Computed values

TaRuNiCu (I-4m2) by optB88-vdW → theoretical electronic band gap 0.00 eV
NaCaLaBr₆ (P3, No. 143), using the NaSrLaBr₆ cell parameters by GW (G0W0 from r2SCAN) → theoretical electronic band gap 6.47 eV
CdCu₂Zn₄ (I4/mmm, No. 139) by PBEsol → average volume per atom 14.3 Å^3/atom
rhombohedral BiFeO3 (R3c), -2% biaxial strain in the (10-10) plane by AM05 → magnetization M 0.00 Bohr magnetons per atom [experiment: BiFeO3 (perovskite): saturation moment per atom = 0.01 μB (in a saturating field, 5 K, weak ferromagnetism of canted antiferromagnet, epitaxial film, SQUID magnetometry)]
Mg2HfZr7Zn2 (I4mm), +3% uniaxial strain along [001] by r²SCAN → average volume per atom 21.9 Å^3/atom
Sr₂Au₃Ga (Pmm2, No. 25) by optB86b-vdW → D(E) averaged from about 0.2 eV below to about 0.2 eV above E_F 0.594 states/eV per atom
Zn3SnSeTe3 (P4/mmm) by r²SCAN (remark: without LO-TO splitting) → maximum zone-center phonon frequency (no LO-TO splitting) 174 cm⁻¹
NaICl₂ (C2/c, No. 15), under biaxial strain of +2% in the (001) plane, other dimensions fixed by HSE06 → theoretical electronic band gap 2.68 eV
ordered Ge₀.₂Si₀.₈C (R3m, No. 160), using the SnSi₄C₅ cell parameters by PBEsol → theoretical lowest direct bandgap 2.613 eV
ScGa₄AlP₆ (P3m1, No. 156) by PBEsol → average volume per atom 21.0 Å^3/atom
Ga₂Se₅ (I4/m, No. 87) by r²SCAN → CBM effective mass 0.25 m0
BaAuGe₃ (I4mm, No. 107) by SevenNet-l3i5 (machine-learned potential) → elastic modulus C44 16.12 GPa, ω_max(Γ) of the simulation cell 167.0 cm⁻¹, Poisson's ratio (Hill) 0.392, polycrystalline longitudinal elastic wave velocity v_l 3.134 km s⁻¹, aggregate shear-wave velocity V_S 1.323 km s⁻¹, Debye temperature from elastic wave velocities 155.1 K
zirconium ditelluride (R-3m, No. 166), biaxial ε_∥ = -0.5%, (0001) plane by LDA → lowest zone-centre optic mode frequency (negative when imaginary) 100.5 cm⁻¹
ordered Cs₀.₅K₀.₅BeBr₃ (Cm, No. 8) by HSE06 → ω_max(Γ) of the simulation cell 545.8 cm⁻¹, ΔE_mix vs. Cmc21 CsBeBr₃ and Cmc21 KBeBr₃ 2.253 meV/atom
pyrochlore lutetium titanate (Fd-3m, No. 227), pressurized to 6 GPa by PBEsol → lowest zone-centre optic mode frequency (negative when imaginary) 27.42 cm⁻¹, average high-frequency dielectric constant 6.091, static refractive index n(0) averaged over directions 2.468, optical anisotropy Δn (n_e − n_o) 0.000
TiSi₃O₈ (P2/m, No. 10) by r²SCAN → average volume per atom 8.4 Å^3/atom
TiRu₂CN₂ (Cm, No. 8) by PBEsol → average volume per atom 10.2 Å^3/atom
downeyite (selenium dioxide) by r2SCAN+D3(BJ) → cell length a 8.330 Å, unit-cell parameter c 5.073 Å, calculated density 4.188 g cm⁻³, mean NN distance 1.687 Å, shortest Se–neighbor distance in the first coordination shell 1.629 Å, maximum first-shell bond length around selenium 1.804 Å [experiment: a = 8.364, c = 5.064 Å (tetragonal), density = 4.15 g/cm³ (downeyite)]
LiRuBr₆ (R-3, No. 148) by PBEsol (remark: not the ground state; doubtful) → average volume per atom 23.9 Å^3/atom
Rb2CdF2Cl2 (I4/mmm), at 6 GPa by vdW-DF3-opt2 (remark: without LO-TO splitting) → maximum zone-center phonon frequency (no LO-TO splitting) 427 cm⁻¹
MgNa₂SnSSe₃ (Cm, No. 8) by r²SCAN (remark: doubtful) → directionally averaged hole effective mass (harmonic mean) 1.150 m0
RhCu (P4/nmm, No. 129) by HSE06 (remark: doubtful: it includes the strain energy of another functional's geometry) → formation energy 0.02 eV/atom
Ti₄GePN₂ (P-6m2, No. 187) by PBEsol → lowest zone-centre optic mode frequency (negative when imaginary) 116.0 cm⁻¹, phonon-limited in-plane resistivity ρ_ab at room temperature 15.65 μΩ·cm, phonon-induced electrical resistivity in the c direction at room temperature 43.08 μΩ·cm, electron-phonon coupling constant λ 0.295, conduction-electron mean free path at room temperature 8.050 nm
SrMgOTe (P6₃mc, No. 186) by vdW-DF2 → formation energy -2.18 eV/atom
Fe₅SiAs (P4/mmm, No. 123), under biaxial strain of -3% in the (001) plane, other dimensions fixed by LDA → magnetization M 0.95 Bohr magnetons per atom
MnTiF6 (Fm-3m) by HSE06 → maximum site-projected spin moment 4.475 μB
Rb2BiSbO4 (C2), +1.5% uniaxial strain along [100] by r²SCAN → maximum first-shell bond length around bismuth 2.310 Å, strain averaged over the two transverse directions -0.561 %
W2IrRh (Pmm2) by PBEsol (remark: without LO-TO splitting) → maximum zone-center phonon frequency (no LO-TO splitting) 213 cm⁻¹
corundum-type gallium oxide by PET-OMAD-S (machine-learned potential) → elastic modulus C44 78.06 GPa, Poisson's ratio (Hill) 0.309, polycrystalline longitudinal elastic wave velocity v_l 7.231 km s⁻¹, aggregate shear-wave velocity V_S 3.802 km s⁻¹, Debye temperature from elastic wave velocities 593.0 K [experiment: Ga2O3 (C2/m): Debye temperature = 738 K; Ga2O3 (β, C2/m): Poisson's ratio = 0.295 (Voigt average from measured single-crystal stiffnesses)]
CaNi₄SiP₂ (P4/mmm, No. 123) by LDA → D(E) averaged from about 0.2 eV below to about 0.2 eV above E_F 0.560 states/eV per atom
CuCdGaS₃ (Cm, No. 8) by HSE06 → theoretical electronic band gap 1.45 eV
ordered BaGa₀.₅Al₀.₅ (R3m, No. 160), biaxial ε_∥ = +4.5%, (0001) plane by r²SCAN (remark: doubtful: two programs disagree under PBEsol) → unit-cell parameter c 27.61 Å, lattice strain Δd/d_0 of the (0001) planes -0.821 %